Computed values

SeS2 in C2 was studied in r2SCAN+rVV10, where its energy spacing of the two uppermost valence bands equals 0.95 eV.

Within DFT-r2SCAN, KBS$_{2}$ in R-3c, #167 is found to have an energy spacing of the two uppermost valence bands of 0.12 eV.

Within r2SCAN+rVV10, Ca$_{5}$In$_{2}$As$_{6}$ in Pbam, #55 is found to have an energy spacing of the two uppermost valence bands of 0.00 eV.

Within DFT-r2SCAN, Li4ZnSeO6 in C2 is found to have an energy spacing of the two uppermost valence bands of 0.05 eV.

Within r2SCAN+rVV10, C$_{16}$H$_{13}$BrFN$_{3}$O$_{2}$S in P-1, #2 is found to have an energy spacing of the two uppermost valence bands of 0.01 eV.

Within r2SCAN+rVV10, BiGa$_{2}$Se$_{4}$ in P4/nnc, #126 is found to have an energy spacing of the two uppermost valence bands of 0.00 eV.

K3Na(SeO4)2 in C2/c was studied in DFT-r2SCAN, where its energy spacing of the two uppermost valence bands equals 0.00 eV.

Ca$_{2}$Ta$_{2}$O$_{7}$ in Cmc2$_{1}$, #36 was studied in DFT-r2SCAN, where its energy spacing of the two uppermost valence bands equals 0.00 eV.

TlCaF$_{5}$ in C2/c, #15 was studied in DFT-r2SCAN, where its energy spacing of the two uppermost valence bands equals 0.03 eV.

Within DFT-r2SCAN, Ca$_{3}$B$_{2}$S$_{6}$ in C2/c, #15 is found to have an energy spacing of the two uppermost valence bands of 0.09 eV.

In$_{3}$O$_{3}$N in R-3m, #166 was studied in DFT-r2SCAN, where its energy spacing of the two uppermost valence bands equals 0.00 eV.

CsLuBeSe$_{3}$ in Cmcm, #63 was studied in r2SCAN+rVV10, where its energy spacing of the two uppermost valence bands equals 0.07 eV.